First-principles data

Pd2Ta5N4 (P63/mmc)
functional: r²SCAN
calculated band gap: 0.00 eV